{"formula": "lanthanum cobalt silicide (LaCoSi2)", "sg": "R-3m", "xc": "r2SCAN meta-GGA", "interband ε2 at 3 eV": 9.7, "interband ε2 at 5 eV": 9.9}
{"formula": "Y2SeS", "sg": "R-3m", "xc": "r2SCAN meta-GGA", "CIELAB lightness L*": 83, "a* coordinate in CIELAB color space": -2, "b* (CIELAB color)": 28, "metric chroma C*ab": 28}
{"formula": "strontium neptunium zirconium oxide (SrNpZrO6)", "sg": "P-31c", "xc": "r2SCAN+U", "average Bader charge of Sr [e]": 1.70, "average Bader charge of Np [e]": 2.81, "average Bader charge of Zr [e]": 2.63, "average Bader charge of O [e]": -1.19}
{"formula": "C1 Li1 N1 S1", "sg": "Pnma", "xc": "r2SCAN meta-GGA", "electric field gradient (EFG) Vzz at lithium nuclei [×10²¹ V/m²]": 0.054, "EFG asymmetry (Li)": 0.99, "unsigned quadrupole coupling constant (QCC) of Li [MHz]": 0.052, "highest nuclear quadrupole resonance frequency of lithium [MHz]": 0.030, "electric field gradient (EFG) Vzz at carbon nuclei [×10²¹ V/m²]": -3.84, "EFG asymmetry (C)": 0.08}